With HSE06, we obtain for orthorhombic ZrFe2Al (space group Immm) (remark: doubtful: the cells may be in different spin or electronic states, so their differences needn't come from the stated change) a net spin moment of 1.30 μB/atom.
Calculations on a neutral tin-on-sulfur antisite (next to 1 Pb and 5 Sn) in tetragonal PbSn4S5 (space group I4) (30-atom supercell, elemental reference states) with revTPSS (remark: doubtful: it includes the strain energy of another functional's geometry) yield a formation enthalpy of 1.90 eV.
Calculations on a neutral Sc interstitial in ScInN2 (space group P1) (24-atom cell, from the pure elements) with PET-OMAD-S (machine-learned potential) yield a formation enthalpy of 1.03 eV.
With optPBE-vdW, we obtain for BaYb2NiO5 (space group Immm) (remark: 4f moments left out) a D(E) averaged from about 0.2 eV below to about 0.2 eV above EF of 0.326 states/eV per atom, a spin polarization around the Fermi energy of -56.22 % and a max. atomic spin moment ms of 1.096 μ_B.